Computed values

With RPBE, we obtain for Ca2LaAu3 (010) in Cmmm, orthorhombic an adsorption energy of N by RPBE of 0.21 eV.